r²SCAN gives CuV2O5 (Pmmn, No. 59) a cell volume per atom of 13.5 A^3/atom.
RPBE gives the (111) surface of LiIrGa2 (Fm-3m) (slab: large) (remark: relaxed again to a volume 10% larger than its try's) a RPBE-calculated carbon adsorption energy ΔE_C* of 3.39 eV, a CH3 adsorption energy using the revised PBE functional of Hammer, Hansen and Nørskov of 0.70 eV and a ΔE(*C) − ΔE(*CH3) (GGA-RPBE) of 2.69 eV.
r²SCAN+rVV10 predicts that TaTe (P4/nmm) has a magnetic moment per atom of 0.00 μ_B/atom.
r²SCAN+rVV10 gives Y5Bi4Se (I4/m) a cell volume per atom of 29.7 A^3/atom.